First-principles data

| formula | case | functional | remark | result |
|---|---|---|---|---|
| alpha-Al₂O₃ | Cd_Al, charge 0, spin 1/2, about C1 symmetry, nucleus: O with 3 Al at 1.87 to 2.01 Å and 1 Cd at 2.18 Å, with the most spin | PBEsol on HSE06 geometries | - | isotropic hyperfine interaction with the oxygen-17 nucleus -23.5 MHz; ¹⁷O anisotropic hfi parameter (A∥ − a)/2 -35.5 MHz; oxygen-17 quadrupole coupling constant (QCC) -3.19 MHz; integrated spin magnetization in the atom's Voronoi volume 0.220 electrons |
| reaction Al(C2H5)(acac)* → Al(acac)* + C2H5* on Al/Ru-terminated RuAl(110) | acac: acetylacetonate | r²SCAN+rVV10//rev-vdW-DF2 | the same calculation in rev-vdW-DF2 missed its lab check; the slab's lower magnetic state isn't used | energy barrier for the surface reaction from the adsorbed initial state 0.57 eV |